DFT results

Compound; Space group; System; Functional; Remark; Result; measured
Zr₃WMo₂N₆; P3m1; -; PET-MAD-S 1.6 (machine-learned potential); -; "modulus of rigidity (Hill average) 144.5 GPa; Hill-averaged Young's modulus 367.7 GPa; C11 389.0 GPa; C12 153.5 GPa; C13 212.3 GPa; C33 552.9 GPa"; -
Ni₃Au₃Sn₂; R3̄m; +3% biaxial strain in the (10-10) plane, other dimensions held; PBEsol; -; "N(E) within ~0.2 eV of EF 0.505 states/eV per atom; energy relative to the unstrained structure 21.77 meV atom⁻¹; mean in-plane stress σ∥ (positive = tensile) 6.811 GPa"; -
LaPbAlTiO₆; P4₂/mmc; -2% biaxial strain in the (001) plane; PET-MAD-S 1.6 (machine-learned potential); -; "energy relative to the unstrained structure 10.79 meV atom⁻¹; mean in-plane stress σ∥ (positive = tensile) -7.783 GPa"; -
Cu4ICl3; P-43m; -3% biaxial strain in the (111) plane; r2SCAN; doubtful; "shortest center-to-vertex distance in the I coordination polyhedron 2.515 Å; d_max from I to its first coordination shell 2.574 Å"; -
TiTaO4; P-4m2; at 16 GPa; RPBE; -; "N(E) within ~0.2 eV of EF 0.693 states/eV per atom; spin polarization near EF 85.03 %; maximum atom-resolved spin moment 0.560 μB"; -
Y₂ScInN₄; P2/m; -2.4% biaxial strain in the (001) plane; PBEsol; doubtful; "average ε∞ 10.40; direction-averaged n(0) 3.225"; -
HfTi₇Si₈; Cm; -; PET-OMat-S (machine-learned potential); -; cell volume per atom 15.3 Å^3/atom; -
ilmenite-type SnMnO₃; -; -; PBEsol; not the ground state; net magnetization 1.00 Bohr magnetons per atom; -
Sc3HfCu8; R3m; -; r2SCAN; -; N(E) within ~0.4 eV of EF 0.754 states/eV per atom; -
Ge2As2Te5; P-3m1; at 6 GPa; rev-vdW-DF2; -; volumetric change -9.721 %; -
TaVMoO₈; P1; P1 order with 100% unlike pairs; r2SCAN; doubtful: the cell's symmetry or starting geometry may have kept it from a lower structure; average electron effective mass 0.80 m_e; -
HfZrTi2Ir4Si4; Pm; +1.5% shear strain between [100] and [010]; RPBE; -; N(E) within ~0.4 eV of EF 0.602 states/eV per atom; -
InGaNSb; P3m1; -; PET-OMat-S (machine-learned potential); -; E_f 0.06 eV atom⁻¹; -
La6CdInC2; P4/mmm; +1.6% biaxial strain in the (110) plane; PBEsol; -; cell volume per atom 28.0 Å^3/atom; -
Li₂In₃Sn₂Pb; Pmmm; -; PET-MAD-S 1.6 (machine-learned potential); without LO-TO splitting; ω_max(Γ) 226 cm^-1; -
Al₂NP; P3m1; -2.4% uniaxial strain along [1-100]; PW91; doubtful: the k-mesh, or the interpolation on it, may be too coarse; lowest zone-center optical phonon frequency (negative if imaginary) 147.3 cm^-1; -
lead metastannate; P4mm; -; PBEsol; doubtful; c-axis length 4.134 Å; -
Al3As2Sb; I-4m2; +0.75% uniaxial strain along [001]; r2SCAN; -; cell volume per atom 25.0 Å^3/atom; -
InGe2SbS5; -; sheet, +3.6% biaxial strain in its plane; LDA; doubtful; conduction band minimum below the vacuum level 5.39 eV; -
Pt₃Cd₄; C2/m; -0.5% biaxial strain in the (001) plane; PBE; -; cell volume per atom 21.0 Å^3/atom; -
AgMnTlO₃; Pnma; -; r2SCAN; -; net magnetization 0.50 Bohr magnetons per atom; -
WSiC₂; P3m1; -1% biaxial strain in the (0001) plane; PBE; -; cell volume per atom 11.5 Å^3/atom; -
TiO2(B); C2/m; -; GLLB-SC; doubtful; average electron effective mass 2.81 m_e; TiO2 (anatase, I41/amd): electron mass = 1 m_e (approximate)
Ba₂TiNbO₆; P4/mmm; -; MACE-MPA-0 (machine-learned potential); -; cell volume per atom 13.8 Å^3/atom; -